Calculations on polar o-phase (Pca21) ZrO₂ containing uncompensated O vacancies at a site concentration of 1.56% (epitaxially constrained to the polar phase's +2% biaxially strained (001) plane, in its own most stable orientation, Zr₃₂O₆₃ cell) with HSE06 on r2SCAN+rVV10 geometries (remark: not checked against measurements) yield an energy difference from the polar Pca2_1 film, E − E_film(Pca2_1) of -10.5 meV per formula unit.
With r2SCAN on HSE06 geometries, we obtain for Si substituting for Zr next to Ge substituting for Zr in monoclinic ZrO₂ in No. 14 (charge +1, spin 1/2, about C1 symmetry, nucleus: Ge with 5 O at 1.80 to 1.93 Å, part of the defect, 4.77 Å from the atom with the most spin) (remark: the isotropic part lacks core polarization) a ⁷³Ge Fermi contact hyperfine interaction of 0.09 MHz and a ⁷³Ge dipolar hyperfine constant T (A∥ = a_iso + 2T) of -0.04 MHz.
Calculations on the band of the O-H stretch of hydrogen-bonded OH bonded to Si (the lower in wavenumber of 2 such; one mode per cell) at the reacting site after the step O-H* + HfCl4 → O-HfCl3* + HCl on α-quartz SiO₂(101̄0) with 7.6 vicinal silanols per nm² (in-plane cell area of 1.3 nm²) with rev-vdW-DF2 (remark: not checked against measurements; the product may have lower forms) yield an infrared intensity I_⊥ (per cell, field perpendicular to the surface plane) of 210 km/mol.
With r2SCAN+rVV10 on rev-vdW-DF2 geometries, we obtain for an ordered monolayer of the amine C6H7N (R-NH2 → RNH2*, R = phenyl) on bare AlN(101̄0) surface (coverage 4.32 molecules nm⁻², 2 per surface cell) (remark: this kind of calculation missed its lab check; such changes were mostly too negative; protons moved, so the layer isn't quite the equation's product) a Φ_coated − Φ_uncoated (step in E_vac at zero band bending) of -0.42 eV.
With transition-state theory with Eckart tunneling on ωB97M-V//ωB97X-D3(BJ), we obtain for the gas-phase abstraction Rh(C2H4)2(acac) + Cl → Rh(CH3C(O)CHC(CH2)O)(C2H4)2 + HCl (acac: acetylacetonate) (remark: not checked against measurements; a lower saddle may exist; the pair may be trapped as a complex) a log10 of the per-collision reaction probability at 100 °C in the high-pressure limit of -1.2, a log10 of the per-collision reaction probability at 200 °C in the high-pressure limit of -1.4, a log10 of the per-collision reaction probability at 300 °C in the high-pressure limit of -1.6 and a log10 of the per-collision reaction probability at 400 °C in the high-pressure limit of -1.7.
With harmonic transition-state theory on r2SCAN+rVV10//rev-vdW-DF2, we obtain for RhCl(PF3)2* → RhCl(PF3)* + PF3* on Rh(111) precovered with 11.4 Al atoms/nm² (A = 1.57 nm²) (remark: the same calculation in rev-vdW-DF2 missed its lab check on clean surfaces' barriers; the surface itself rearranges; the layer rearranges into a lower form than its reference; an adsorbed state may be short-lived; it may split as it lands; counts from the reactant's rearranged layer; the top may be too high, as its layer is in a higher form than the reactant's; the search may have missed a lower arrangement of the layer; the slab's lower magnetic state isn't used; may be too fast, as any rise to the separated fragments isn't counted) a log10(k_f/s⁻¹) at 200 °C of 1.0, a log10(k_f/s⁻¹) at 300 °C of 3.2 and a log10(k_f/s⁻¹) at 400 °C of 4.7.
Calculations on La substituting for Hf in HfZrO₄ in No. 7 (total magnetic moment 1 μB for q = 0 and 0 μB for q = -1) with r2SCAN (remark: the same atoms are lower as another defect) yield a ΔQ in the one-dimensional configuration coordinate diagram (0/-1) of 2.80 amu^½ Å and a ΔR_max between charge states 0 and -1 of 0.19 Å.
Calculations on a C atom (bonded to H and 2 C; one of 3 alike) of intact adsorbed pyridine on fluorinated ZnO(101̄0) (wurtzite) with F at 11.9 per nm² (surface coverage 0.75 nm⁻²) with HSE06 ΔSCF on r2SCAN+rVV10 geometries (remark: not checked against measurements; the surface is metastable, as it has a lower form; a bond of the surface opens) yield a ΔE_B(C 1s) vs. C bonded to H and 2 C in pyridine gas, averaged over 3 such atoms of 1.05 eV.
Calculations on Os substituting for Hf in monoclinic HfO₂ in No. 14 (charge +3, spin 1/2, about C1 symmetry, nucleus: Os with 7 O at 1.83 to 2.16 Å, part of the defect and with the most spin) with HSE06 (remark: transition-metal guests' couplings missed their lab check; the orbital term is left out, and may be large; the isotropic part lacks core polarization; in a test radical the isotropic part was over 25% off the all-electron value) yield a b(¹⁸⁹Os) (with A∥ = a + 2b) of 79.8 MHz.
Calculations on the etch step (*Ge)(*GeH)2GeCl + HF(g) → (*Ge)(*GeH)GeClF + *GeH2 (HF breaking the Ge-Ge chain bond) on H-terminated Ge(110) (one H per surface Ge atom) (simulation cell of 1.36 nm²) with r2SCAN+rVV10 yield a newly formed Ge–F bond distance in the product state of 1.78 Å and a newly formed Ge–H bond distance in the product state of 1.56 Å.
With HSE06-D3(BJ)//r2SCAN+rVV10 with a CCSD(T) cluster correction, we obtain for the reaction F* + H* → HF(g) (recombinative desorption) at two bonded surface atoms (Ge-F and Sn-H) on Ge(110) with H termination away from the reaction site (A = 1.36 nm² per surface cell) (remark: r2SCAN+rVV10 missed its lab check on barriers) a barrier height of 2.18 eV and an E_b,rev referenced to the adsorbed products of 1.21 eV.
Calculations on the band of the Al-O stretch of OH bonded to two Al (mixed with the bend of OH bonded to two Al; 2 modes per cell) at the reacting site before the step O-H* + O-Hf(OH)3* → (O)2Hf(OH)2* + H2O (earlier: HfCl4 binds at O-H and loses Cl as HCl, then H2O replaces the grafted group's Cl with OH, releasing HCl (three times)) on hydroxylated alpha-Al₂O₃ (0001) carrying 15.3 × 10¹⁴ bridging OH/cm² (in-plane cell area of 1.4 nm²) with r2SCAN+rVV10 yield a mean length of the bonds involved in the stretch of 1.806 Å and a Cartesian IFC between the bonded atoms in the bond direction of 11.4 eV/Å².
Calculations on vacancy-trapped carbon in Re in No. 194 (C coordinated by 5 Re) with r2SCAN (remark: not checked against measurements) yield a binding energy of interstitial carbon to the vacancy excluding ZPE (positive for attraction) of 0.54 eV and a ZPE-corrected binding energy of interstitial carbon to the vacancy (positive for attraction) of 0.56 eV.
With harmonic transition-state theory on optB88-vdW//rev-vdW-DF2, we obtain for dissociation of adsorbed MoO₂Cl₂ into MoOCl₂* and O* on Si-terminated MoSi₂(112) (tetragonal phase) bearing 6.5 CH₃ per nm² (in-plane cell area 1.24 nm²) (remark: the same calculation in rev-vdW-DF2 missed its lab check on clean surfaces' barriers; the surface itself rearranges; the layer rearranges into a higher form than its reference, and a lower one may exist; it may split as it lands; the layer has a lower arrangement that the search missed; may include a further rebuilding of the surface; may be too fast, as any rise to the separated fragments isn't counted) a log10(k_f/s⁻¹) at 200 °C of 7.1, a log10(k_f/s⁻¹) at 300 °C of 8.2 and a log10(k_f/s⁻¹) at 400 °C of 8.9.
Calculations on a W atom (bonded to 3 O at 2.06 to 2.26 Å and 5 W at 2.69 to 3.20 Å; bonded to the added O; in the electrode's outer plane) at interstitial O (1.4 Å outside the electrode's outer plane) in a stack of W(110)/a-HfO₂/W(110) stack with 6.2 extra O atoms per nm² with r2SCAN (remark: one small model of the interface; the stack has a lower, rebuilt form) yield a W Bader charge (ground state) of 0.74 e.
Calculations on the reaction HCOOH* → COOH* + H* on Ir(111) precovered with 7.8 Cl per nm² (1.03 nm² cell) with r2SCAN+rVV10//rev-vdW-DF2 (remark: not checked against measurements; the layer rearranges into a higher form than its reference, and a lower one may exist; the search may have missed a lower arrangement of the layer) yield a ΔE of reaction with adsorbates at infinite separation of -0.44 eV.
Calculations on the reaction HF* → F* + H* on Ru/Si-terminated CsCl-type RuSi(110) precovered with 14.4 F per nm² (in-plane cell area 0.97 nm²) with rev-vdW-DF2 (remark: this method missed its lab check on clean surfaces' barriers; the layer has a lower arrangement that the search missed; the surface itself rearranges; counts from the reactant's rearranged layer; the search may have missed a lower arrangement of the layer; may include a further rebuilding of the surface; the layer is metastable) yield an E_TS relative to the gas-phase reactant of 1.19 eV.
With PBEsol on HSE06 geometries, we obtain for Mg substituting for Ga next to Ca substituting for Ga in wurtzite GaN (charge 0, spin 1, about C1 symmetry, nucleus: Ga with 4 N at 1.93 to 1.94 Å, 1.93 Å from the atom with the most spin) (remark: the isotropic part lacks core polarization) an isotropic hyperfine parameter a(⁶⁹Ga) of -37.6 MHz and a ⁶⁹Ga anisotropic hyperfine parameter b (A∥ = a + 2b) of 1.19 MHz.
With rev-vdW-DF2, we obtain for SiH2CH3 adsorbed on Si-terminated C54-TiSi2(111) precovered with 15.4 F per nm² (1.36 nm² cell) (remark: the surface itself rearranges; the layer rearranges into a lower form than its reference; the layer has a lower arrangement that the search missed; may include a further rebuilding of the surface) a q_ads (Bader) of 0.43 e and a harmonic ν_max of the adsorbate of 3046 cm-1.
With rev-vdW-DF2, we obtain for the band of the Ga-O stretch of OH bonded to Ga (the higher in wavenumber of 2 such; one mode per cell) at the reacting site before the step O-H* + O-AlMe2* → (O)2AlMe* + CH4 (earlier: AlMe3 monomer binds at O-H and loses Me as CH4) on amorphous InGaZnO₄ with 6.9 OH/nm² (in-plane cell area of 1.2 nm²) (remark: one small patch, and a learned potential made the glass) a mean length of the bonds involved in the stretch of 1.804 Å.
With rev-vdW-DF2, we obtain for the reaction Ru(CH2CHCHCH2)(PhEt)* → Ru(CH2CHCHCH)(PhEt)* + H* on Ru(0001) precovered with 10.1 H per nm² (1.59 nm² cell, PhEt: ethylbenzene) (remark: this method missed its lab check on clean surfaces' barriers; an adsorbate's ring lies on the surface, and has nearly left its metal; the search may have missed a lower arrangement of the layer) a transition-state energy relative to the adsorbed reactant of 0.63 eV.
With LC-ωPBE-D3(BJ)/SMD//B3LYP-D4, we obtain for the aqueous cleavage of the Ge-Ge bond of Ge(GeH3)(OH)2-GeH3 (a cluster model of germanium) by two HF (explicit solvation by 3 extra waters, 1 molar etchant in preassociated form, associative channel) (remark: this method missed its lab check) a ΔG of the reactant complex vs. separated reactants (25 °C) of 17.3 kJ mol⁻¹ and a ΔG of the product complex vs. separated reactants (25 °C) of 2.4 kJ mol⁻¹.
With r2SCAN, we obtain for layered hexagonal (held flat) Al0.75Sc0.25N with Ca on 2.08% of the cation sites and Si on 2.08% of the cation sites (stress-free, one quasi-random Al34Sc12SiCaN48 cell) (remark: the same calculation in HSE06 missed its lab check) a computed VBM–CBM gap (counting any defect levels) of 2.31 eV.
With DD-r2SCAN, we obtain for Ti on B's site in cubic BAs in F-43m (net spin 0 μB at charge +1 and 1 μB at charge 0, in a metastable form at charge +1) (remark: such values missed their lab check) a Franck–Condon relaxation energy in charge state +1 after a vertical transition from charge state 0 of 0.04 eV, a dimensionless Huang–Rhys coupling constant S for the defect relaxing in charge state +1 from its charge 0 geometry of 1.2, an effective phonon energy at charge +1, +1/0 configuration coordinate of 30 meV, a Franck–Condon relaxation energy in charge state 0 after a vertical transition from charge state +1 of 0.04 eV, a dimensionless Huang–Rhys coupling constant S for the defect relaxing in charge state 0 from its charge +1 geometry of 1.2 and an effective phonon energy at charge 0, +1/0 configuration coordinate of 30 meV.
With optB88-vdW//rev-vdW-DF2, we obtain for the surface reaction Ta(CH₃)₂(NH)* → Ta(CH₃)₂* + NH* on the N termination of ε-phase TaN(101̄1) (remark: the same calculation in rev-vdW-DF2 missed its lab check; the saddle has no imaginary mode on a rigid slab) a transition-state energy relative to the adsorbed reactant of 0.99 eV.
Calculations on the gas-phase ligand exchange MoCp2Cl2 + SiH3N(CH3)2 → Mo(N(CH3)2)Cp2Cl + SiH3Cl with ωB97M-V//ωB97X-D3(BJ) (remark: not checked against measurements; part of the path wasn't followed, so the barrier may be higher) yield an enthalpy change at 298 K from the separated reactants to the singlet activated complex of step 2 of 2 of 97.1 kJ mol⁻¹.
Calculations on AlCl₃F(ads) → AlCl₃(ads) + F(ads) on RuAl(110) with mixed Al/Ru termination with harmonic transition-state theory on r2SCAN+rVV10//rev-vdW-DF2 (remark: the same calculation in rev-vdW-DF2 missed its lab check on barriers; DFT didn't follow the whole path; the slab's lower magnetic state isn't used) yield a log10(k_f/s⁻¹) at 200 °C of 4.5, a log10(k_f/s⁻¹) at 300 °C of 6.0, a log10(k_f/s⁻¹) at 400 °C of 7.0 and a log₁₀(k_−1/s⁻¹), reverse step, per site with θ = 1 for each reacting adsorbate, T = 300 °C of 7.4.
Calculations on SiCH₃ adsorbed on the mixed cobalt/silicon-terminated (100) face of CoSi already covered with 6.8 nitrogen atoms per square nanometer (in-plane cell area 1.17 nm²) with rev-vdW-DF2 (remark: the surface itself rearranges; the layer rearranges into a lower form than its reference; may include a further rebuilding of the surface) yield a minimum adsorbate–surface Si–Co distance of 2.34 Å, a d_min(Si_ads-Si_surf) of 2.44 Å, an adsorbate C–H bond length of 1.10 Å and an adsorbate C–Si bond length of 1.88 Å.
Calculations on the band of the torsion of NH2 bonded to N (mixed with the skeletal bend at Mo bonded to four F and two N; one mode per cell) at the reacting site after the step N-MoF5* + N2H4 → N-MoF4(NHNH2)* + HF (earlier: MoF6 binds at N-H and loses F as HF; one surface proton had also moved) on β-Si₃N₄(0001) covered with NH₂ (6.0 nm⁻²) and NH (6.0 nm⁻²) (in-plane cell area of 1.5 nm²) with PBEsol (remark: not checked against measurements; the product may have lower forms; less sure, as it couples to atoms that were held) yield an infrared intensity I_⊥ (per cell, field perpendicular to the surface plane) of 0.9 km/mol.
Calculations on the HBr* to Br* + H* step over Si-terminated tetragonal WSi₂(112) pre-covered by Br at 6.4 per nm² (in-plane cell area 1.24 nm²) with optB88-vdW//rev-vdW-DF2 (remark: the same calculation in rev-vdW-DF2 missed its lab check on clean surfaces' barriers; the layer has a lower arrangement that the search missed; the surface itself rearranges) yield an E_TS relative to the gas-phase reactant of 0.19 eV and a transition-state energy relative to that on the clean surface, both referenced to the gas phase of 0.52 eV.
With r2SCAN, we obtain for an O atom (bonded to 2 In and 2 Zn; 3.23 Å from the defect) at an O vacancy (charge +2; the missing O was bonded to 2 In and 2 Zn; nearest metals In at 2.2 Å, Zn at 2.3 Å, Zn at 2.5 Å, In at 2.7 Å and Zn at 2.9 Å) in amorphous indium-zinc oxide (1:1 In:Zn) (remark: not checked against measurements; a learned potential made the glass; includes a lasting rearrangement of the glass; without the cell's charged background, about 0.2 eV higher per unit of positive charge; with the core hole its sign may differ) an initial-state O 1s core-level binding energy shift relative to the O average in the defect-free film of 0.49 eV and an O 1s binding energy shift in the initial-state approximation, relative to the same atom without the defect of 0.10 eV.
Calculations on O-doped AlP (F-43m, 7.6×10²⁰ cm⁻³, 3.12% of P sites substituted) (neutral impurities periodically arranged on sites of 3m symmetry, undoped crystal's r2SCAN cell dimensions, no spin-orbit interaction) with r2SCAN (remark: not checked against measurements) yield a computed ⟨E⟩ − E_v of the majority-spin impurity band in the bandgap of 1.34 eV, a computed lower edge of the majority-spin in-gap impurity band relative to the VBM of 1.13 eV, a computed top of the majority-spin in-gap impurity band relative to the VBM of 1.41 eV, a fractional occupation of the majority-spin impurity band in the band gap of 100 %, a proportion of the impurity-induced majority-spin gap states residing on oxygen of 13 % and a weight on the first coordination shell of O of the majority-spin impurity band (IB) within the bandgap of 35 %.